Simulation summary

1. Ca2La4As3N2 (space group I4/mmm, no. 139), neutral V_{La} center, 33-atom cell, from the pure elements: r2SCAN formation energy E_f 1.9 eV
2. Mg2SnZnO4 (space group Pmm2, no. 25), Cu_{Zn} center, 1 in 4: DD-RSH-CAM (remark: doubtful) computed largest Eg near the Fermi energy 2.345 eV
3. (010) MoCoGe4 surface (space group Pmc2_1, no. 26), 16.1 Å film: HSE06 computed energy band gap 0.0 eV
4. MgCd2Zn4S7 (space group Cm, no. 8), neutral V_{S} center (site 6 of 7), 28-atom cell: HSE06 mean radial shift ⟨Δr⟩ of the defect's first neighbours (negative if inward) -0.209 angstrom, largest displacement of a host atom 0.582 angstrom